Simulation summary

Crystal  Case  Functional  Remark  Result
hydroxylated α-Al₂O₃(0001), with 15.3 bridging OH per nm²  reaction O-H* + Pt(acac)2 → O-Pt(acac)* + Hacac (first ligand exchange), 1.37 nm² cell  RPBE//r2SCAN+rVV10  not checked against measurements  reactant adsorption energy (negative if bound) 0.76 eV; E(separated products) − E(separated reactants) 0.86 eV; ΔE (separated reactants → adsorbed products, before desorption) 2.17 eV; ΔE_des (gaseous product) -1.30 eV
Ge(111), with one H on each top Ge atom  etch step (*Ge)3GeH + NF2(g) → (*Ge)3Ge• + NHF2(g) (NF2• taking H), 1.25 nm² cell  HSE06-D3(BJ)//r2SCAN+rVV10 with a ωB97M-V cluster correction  not checked against measurements  reactant adsorption energy (negative if bound) -0.10 eV; E(separated products) − E(separated reactants) -0.22 eV; energy of the adsorbed products relative to the separated reactants -0.39 eV; E_des of the gaseous product 0.17 eV
α-cristobalite SiO2(101) with 4.9 single silanols per nm²  reaction O-BF2* + H2O → O-BF(OH)* + HF (co-reactant's ligand exchange; following O-H* + BF3 → O-BF2* + HF; the grafted B is bonded to one O of the surface), 1.63 nm² cell  RPBE//r2SCAN+rVV10  not checked against measurements  reactant adsorption energy (negative if bound) -0.41 eV; E(separated products) − E(separated reactants) 0.07 eV; ΔE from infinitely separated reactants to infinitely separated products for the best of the sites tested 0.04 eV; ΔE (separated reactants → adsorbed products, before desorption) -0.13 eV; ΔE_des (gaseous product) 0.20 eV
β-Si₃N₄(0001) with surface group densities of 6.0 nm⁻² for NH₂ and 6.0 nm⁻² for NH  etch step (*N)TiF3 + HCl(g) → *NH + TiClF3(g) (HCl breaking the last Ti-N back bond; once the site has reacted with 2 HF; Ti in place of the reacting Si atom; the site also has a dative bond to *NH; the site also has a dative bond to *NH2), 1.50 nm² cell  rev-vdW-DF2//r2SCAN+rVV10  not checked against measurements; a proton is already shared or passed in the adsorbed state; the reference surface relaxed to a lower form  reactant adsorption energy (negative if bound) -1.09 eV
fluorinated (-111)-oriented slab of monoclinic HfO₂ with 18.3 × 10¹⁴ fluorine atoms per cm²  ligand transfer F* + HBr → Br* + HF, which hands Br to a top Hf atom (originally bonded to 5 F and 3 O), 1.31 nm² cell  ωB97M-V//r2SCAN+rVV10  not checked against measurements; the starting site has a lower form; the surface is metastable, as it has a lower form  adsorption energy before reaction (negative if bound) -0.39 eV; reaction energy from the separated reactants to the separated products, in the surface's lowest form found 0.42 eV